Simulation summary

rhombohedral Ca2SI2 (R-3m, No. 166) | r2SCAN+rVV10 | monolayer electron affinity 3.65 eV | monolayer thickness between outermost atomic centers 6.93 Å | strain ε of the layer when freed from the bulk 0.0 % | stacking period per layer in the parent crystal 10.40 Å | shortest interlayer contact distance d_min 4.25 Å
orthorhombic InAsSe3 (Cmc21, No. 36) | r2SCAN+rVV10 | monolayer electron affinity 4.48 eV | monolayer thickness between outermost atomic centers 6.64 Å | stacking period per layer in the parent crystal 9.71 Å | shortest interlayer contact distance d_min 3.70 Å
rhombohedral Mg3MnI8 (R-3m, No. 166) | r2SCAN+U+rVV10 | monolayer electron affinity 2.91 eV | monolayer thickness between outermost atomic centers 3.34 Å | strain ε of the layer when freed from the bulk 0.0 % | stacking period per layer in the parent crystal 6.89 Å | shortest interlayer contact distance d_min 4.29 Å
triclinic C6H18FeHgN4Sb2Se5 (P-1, No. 2) | r2SCAN+rVV10 | monolayer electron affinity 2.31 eV | monolayer thickness between outermost atomic centers 12.89 Å | stacking period per layer in the parent crystal 11.60 Å | shortest interlayer contact distance d_min 2.54 Å
monoclinic Sb4(P2Se6)3 (P21/c, No. 14) | r2SCAN+rVV10 | monolayer electron affinity 3.94 eV | monolayer thickness between outermost atomic centers 11.14 Å | stacking period per layer in the parent crystal 10.48 Å | shortest interlayer contact distance d_min 3.43 Å
hexagonal GeI2 (P63mc, No. 186) | r2SCAN+rVV10 | monolayer electron affinity 3.59 eV | monolayer thickness between outermost atomic centers 3.50 Å | strain ε of the layer when freed from the bulk 0.0 % | stacking period per layer in the parent crystal 6.92 Å | shortest interlayer contact distance d_min 4.20 Å
tetragonal EuIF (P4/nmm, No. 129) | r2SCAN+rVV10 | monolayer electron affinity 2.41 eV | monolayer total magnetic moment 7 μB per formula unit | monolayer thickness between outermost atomic centers 5.97 Å | strain ε of the layer when freed from the bulk -0.9 % | stacking period per layer in the parent crystal 8.77 Å | shortest interlayer contact distance d_min 4.18 Å
monoclinic TaOAt2 (C2/m, No. 12) | r2SCAN+rVV10 | monolayer electron affinity 3.64 eV | monolayer thickness between outermost atomic centers 4.84 Å | stacking period per layer in the parent crystal 7.70 Å | shortest interlayer contact distance d_min 4.09 Å
trigonal TeS2 (P-3m1, No. 164) | r2SCAN+rVV10 | monolayer electron affinity 5.46 eV | monolayer thickness between outermost atomic centers 3.09 Å | strain ε of the layer when freed from the bulk -0.2 % | stacking period per layer in the parent crystal 5.90 Å | shortest interlayer contact distance d_min 3.56 Å
rhombohedral Bi2S3 (R-3m, No. 166) | r2SCAN+rVV10 | monolayer electron affinity 5.24 eV | monolayer thickness between outermost atomic centers 6.61 Å | strain ε of the layer when freed from the bulk -0.3 % | stacking period per layer in the parent crystal 9.36 Å | shortest interlayer contact distance d_min 3.62 Å
orthorhombic Au2SiS3 (Pnnm, No. 58) | r2SCAN+rVV10 | monolayer electron affinity 3.37 eV | monolayer thickness between outermost atomic centers 3.66 Å | stacking period per layer in the parent crystal 5.80 Å | shortest interlayer contact distance d_min 3.43 Å
rhombohedral TiSiTe3 (R-3, No. 148) | r2SCAN+rVV10 | monolayer electron affinity 4.71 eV | monolayer thickness between outermost atomic centers 3.64 Å | strain ε of the layer when freed from the bulk -0.2 % | stacking period per layer in the parent crystal 7.03 Å | shortest interlayer contact distance d_min 4.07 Å
trigonal HfS2 (P-3m1, No. 164) | r2SCAN+rVV10 | monolayer electron affinity 5.08 eV | monolayer thickness between outermost atomic centers 2.88 Å | strain ε of the layer when freed from the bulk 0.0 % | stacking period per layer in the parent crystal 5.88 Å | shortest interlayer contact distance d_min 3.66 Å
monoclinic CsPCl4 (C2/m, No. 12) | r2SCAN+rVV10 | monolayer electron affinity 2.55 eV | monolayer thickness between outermost atomic centers 7.90 Å | stacking period per layer in the parent crystal 10.41 Å | shortest interlayer contact distance d_min 3.55 Å
C32H28Co3N6O10 (P-1) | r2SCAN+rVV10 | monolayer electron affinity 2.28 eV | monolayer total magnetic moment 3 μB per formula unit | monolayer thickness between outermost atomic centers 10.13 Å | stacking period per layer in the parent crystal 10.13 Å | shortest interlayer contact distance d_min 1.73 Å
monoclinic InSbS4 (P2/m, No. 10) | r2SCAN+rVV10 | monolayer electron affinity 5.89 eV | monolayer thickness between outermost atomic centers 2.99 Å | strain ε of the layer when freed from the bulk 0.0 % | stacking period per layer in the parent crystal 5.91 Å | shortest interlayer contact distance d_min 3.57 Å